With r2SCAN on HSE06 geometries, we obtain for the (Sr$_{Hf}$–V$_{O}$) defect complex in monoclinic hafnia (#14) (charge +1, spin 1/2, on the O site with 3 Hf at a mean 2.08 Å, about C1 symmetry, nucleus: O with 3 Hf at 2.05 to 2.19 Å, 2.38 Å from the atom with the most spin) (remark: this charge is never the stable one) a nuclear quadrupole coupling constant of ¹⁷O of -3.89 MHz and a net spin within the atom's Voronoi cell of 0.252 electrons.